Calculated properties

r2SCAN+rVV10//rev-vdW-DF2 gives the elementary step cyclo[CH$_{2}$CH$_{2}$CH$_{2}$CH$_{2}$CH$_{2}$CH$_{2}$CHCH]* → cyclo[CH$_{2}$CH$_{2}$CH$_{2}$CHCH$_{2}$CH$_{2}$CHCH]* + H* on the Ir(111) surface (remark: not checked against measurements) an energy of reaction with all species adsorbed separately of -0.16 eV. rev-vdW-DF2//r2SCAN+rVV10 predicts that the reaction O-H* + Mo(C6H6)2 → O-Mo(C6H6)(C6H6·H)* on amorphous SiO$_{2}$ surface with an OH density of 4.1 nm⁻² (1.45 nm² periodic slab model) (remark: not checked against measurements; a structure isn't fully relaxed; one patch of a glass that a learned potential made; the slab has a lower form) has a ΔE$_{rxn}$ (separated reactants → adsorbed products, surface annealed) of -0.96 eV.